Within HSEsol, cubic FeLaO3 is found to have a net magnetic moment μ of 1.00 μB per atom. As measured, FeLaO3 (orthorhombic perovskite, Pnma) has a saturation moment per atom of 0.0088 μB (single crystal, in a saturating field, weak ferromagnetic moment of canted antiferromagnet, bulk).

Within r2SCAN, NbCo2Sn (Fm-3m) is found to have a net magnetic moment μ of 0.75 μB per atom. Experimentally, NbCo2Sn (Fm-3m) has a saturation moment per atom of 0.13 μB (L2_1).

Within vdW-DF-cx, the manganese oxide MnO (#36) (-3% (001) biaxial strain, out-of-plane dimension fixed) is found to have a net magnetic moment μ of 0.00 μB per atom.

the sodium iron oxide Na2FeO2 (#164) was studied in TASK (remark: not the ground state), where its net magnetic moment μ equals 0.94 μB per atom.

gamma′-GaNi3 was studied in r²SCAN+rVV10, where its net magnetic moment μ equals 0.24 μB per atom. Experimentally, GaNi3 (Pm-3m) has a saturation moment per atom of 0.029 μB (doped with 0.1 at.% Fe; printed per Fe atom, magnetization).

TiZr2V (F-43m) was studied in AM05, where its net magnetic moment μ equals 0.37 μB per atom.

L12 Ni3Mn (+2% [110] uniaxial strain, lateral dimensions fixed) was studied in optB88-vdW, where its net magnetic moment μ equals 1.20 μB per atom. When unstrained Ni3Mn (Cu3Au type, Pm-3m) is measured, the saturation moment per atom is 1.1 μB (0 K, ordered).

the iron gallium sulfide FeGa2S4 (#111) was studied in LAK (remark: not the ground state), where its net magnetic moment μ equals 0.57 μB per atom.